Computed values

When a neutral In vacancy (site 1 of 5) in In5AlAs2Sb4 (Pmm2) (24-atom cell, from the pure elements) is calculated with PET-OMat-S (machine-learned potential) (remark: doubtful), the formation energy is 0.45 eV. When trigonal Hf2Ni4ZnAl (#164) is calculated with PET-OMat-S (machine-learned potential), the elastic constant C44 is 58.54 GPa, the Poisson's ratio (Hill average) is 0.325, the longitudinal speed of sound in a polycrystal is 4.886 km/s, the transverse speed of sound in a polycrystal is 2.490 km/s and the elastic Debye temperature is 341.9 K. When the neutral Y_Rh defect (9-fold site) in triclinic Y3Rh4In7 (#2) (28 atoms per supercell) is calculated with HSE06, the density of states within about 0.4 eV of the Fermi level is 0.403 states/eV per atom. We ran r²SCAN on monoclinic In3Au2Sb3P2 (#12) (remark: doubtful: the cell and its end members may not have kept one structure) and found that its energy of mixing from In3Au2Sb5 and In3Au2P5 in the C2/m structure is 2.363 meV/atom. When an atomically thin sheet of W2ReMoS6Se2 is calculated with HSE06 (remark: doubtful), the work function is 4.52 eV. When the (100) surface plane of monoclinic Hf8C2N3 (#12) (10.5 Å thick film) is calculated with r²SCAN+SOC (remark: doubtful: it includes the strain energy of another functional's geometry), the surface energy is 3.01 J/m2. We ran r²SCAN on the neutral Sn_S defect (next to 3 In and 1 Sn) in rhombohedral MnSnIn4S8 (#160) (28 atoms per supercell) (remark: not the ground state) and found that its density of states within about 0.4 eV of the Fermi level is 0.154 states/eV per atom, its spin polarisation near the Fermi level is 43.01 %, its net spin moment of the cell is 7.947 μB and its largest spin moment on one atom is 4.316 μB. When the neutral V_S defect (site 4 of 4) in monoclinic ZrW2MoS8 (#8) (24 atoms per supercell) is calculated with LDA (remark: doubtful: the average over energy may be far from the value at the Fermi level itself, and can even change the other way), the density of states within about 0.4 eV of the Fermi level is 0.276 states/eV per atom. When triclinic W3AgRh8 (#2) (middle pair) is calculated with rev-vdW-DF2 (remark: doubtful: it includes the strain energy of another functional's geometry), the interaction energy of the pair (negative for attraction) is -0.094 eV. We ran CAM-B3LYP on rhombohedral CaNiF6 (#148) and found that its calculated widest gap near the Fermi level is 7.937 eV and its calculated gap between filled and empty levels is 7.937 eV. We ran SevenNet-l3i5 (machine-learned potential) on tetragonal RbK2NbO4 (#121) and found that its formation energy is -2.15 eV/atom. We ran HSE03 on monoclinic WAl3 (#12) and found that its density of states within about 0.4 eV of the Fermi level is 0.121 states/eV per atom. We ran SCAN on the (10-11) surface plane of hexagonal CaO (#194) (8.3 Å thick film) and found that its ionization potential is 5.41 eV. When Ge substituting for Al (site 1 of 2) in In2GaAl3Sb6 (P1) (1 in 9) is calculated with r²SCAN, the calculated widest gap near the Fermi level is 0.587 eV and the calculated gap between filled and empty levels is 0.000 eV. We ran HSE06 on the Ag_Al defect in cubic MnAl (#221) (substituted fraction x = 1/16) and found that its substitution energy is 0.44 eV. We ran HSE06 on an atomically thin sheet of orthorhombic FeGeOSe (#29) (layer number N = 1) (remark: not the ground state) and found that its magnetic moment is 1.00 μB/atom. When a neutral Ti vacancy in Fr4TiSe4 (I-42m) (36-atom cell) is calculated with M06-SX (remark: doubtful: differences from other cells or methods may come from unequal k-meshes, smearings or other settings), the calculated widest gap near the Fermi level is 0.682 eV and the calculated gap between filled and empty levels is 0.645 eV. We ran r²SCAN on Co substituting for Zn in stannite Cu2ZnGeS4 (I-42m) (1 in 4) and found that its lattice constant a is 5.273 Å, its lattice constant c is 10.60 Å, its mean distance from the doped site to its 4 nearest neighbours is 2.299 Å and its change in volume per atom is -0.563 %. We ran r²SCAN on the (11-20) surface plane of hexagonal V4AuC2S (#187) (7.5 Å thick film) and found that its work function is 4.34 eV. We ran PBEsol+DMFT on the Al_Ni defect in orthorhombic LaRhNiP2 (#67) (substituted fraction x = 1/6) and found that its largest lasting moment of a d shell in the paramagnet is 0.184 μB and its largest instantaneous moment of a d shell is 1.225 μB. When the La_Hf defect in rhombohedral HfNb3O6 (#148) (substituted fraction x = 1/4) is calculated with HSE06, the calculated widest gap near the Fermi level is 1.245 eV, the calculated gap between filled and empty levels is 0.774 eV, the net spin moment of the cell is 1 μB and the largest spin moment on one atom is 0.171 μB. When the (100) surface plane of tetragonal Li2RaSnSe4 (#121) (10.7 Å thick film) is calculated with HSE06, the surface energy is 0.34 J/m2. We ran r²SCAN on the neutral Pt_Co defect in tetragonal Co2PtNi (#139) (relative to the pure elements, supercell of 36 atoms) and found that its formation energy is 0.09 eV. We ran PBEsol on the (100) surface plane of tetragonal BaCo2Ge2 (#139) (7.9 Å thick film) and found that its work function is 3.14 eV.